Calculated properties

According to DFT (r2SCAN), Ba2Si [Pnma] has a G of 13 GPa and a tensile modulus of 33 GPa.
According to DFT (r2SCAN), orthorhombic LaMg₅Ga₂ intermetallic [Immm, No. 71] has a G of 34 GPa and a tensile modulus of 83 GPa.
At the DFT (r2SCAN) level, orthorhombic strontium orthostannate [Pbam, No. 55] shows a G of 57 GPa and a tensile modulus of 148 GPa.
According to DFT (r2SCAN), cubic strontium rhodium phosphide (SrRhP) [P2₁3, No. 198] has a G of 29 GPa and a tensile modulus of 78 GPa.
According to DFT (r2SCAN), ullmannite-type IrSbSe [P213] has a G of 90 GPa and a tensile modulus of 223 GPa.
According to DFT (r2SCAN), AgCuAl2O4 [P-6m2] has a G of 72 GPa and a tensile modulus of 190 GPa.
According to DFT (r2SCAN), monoclinic barium magnesium cobalt nitride (BaMgCoN₂) [C2/m, No. 12] has a G of 26 GPa and a tensile modulus of 68 GPa.
According to DFT (r2SCAN), monoclinic nickel cobalt oxide (Ni₂Co₃O₈) [C2/m, No. 12] has a G of 94 GPa and a tensile modulus of 241 GPa.
According to r²SCAN+U, pyroxene NaMnGe₂O₆ has a G of 48 GPa and a tensile modulus of 122 GPa.
According to DFT (r2SCAN), rhombohedral lithium cadmium tin sulfide (Li₂CdSn₃S₈) [R3̄m, No. 166] (treated as non-magnetic) has a G of 25.3 GPa and a tensile modulus of 64.9 GPa.
According to r²SCAN+U, cubic magnesium manganese oxide (Mg₆MnO₈) [Fm3̄m, No. 225] has a G of 114 GPa and a tensile modulus of 274 GPa.
According to DFT (PBEsol), cubic CaCu₄In intermetallic [F4̄3m, No. 216] has a G of 46 GPa and a tensile modulus of 119 GPa.
According to DFT (r2SCAN), orthorhombic strontium gadolinium oxide (SrGd₂O₄) [Pnma, No. 62] has a G of 61 GPa and a tensile modulus of 153 GPa.
According to DFT (r2SCAN), tetragonal Y₄GeS₃ [I4/mmm, No. 139] has a G of 59 GPa and a tensile modulus of 145 GPa.
According to DFT (r2SCAN), HfZr5Zn4 [P4mm] has a G of 47 GPa and a tensile modulus of 124 GPa.
At the DFT (r2SCAN) level, orthorhombic BaSrPtZn intermetallic [Amm2, No. 38] shows a G of 15 GPa and a tensile modulus of 39 GPa.